DFT results

Lu2Fe3Al (space group P63/mmc, #194), pair: Al Fe by a learned potential -> minimum MLIP antisite pair formation energy (cells relaxed with the MLIP, not with DFT) 0.18 eV, lowest alternative site-ordering energy with the crystal as zero, by MLIP on cells optimised with the MLIP and not DFT (smallest cells, or any cell when clearly below zero) 16 meV atom⁻¹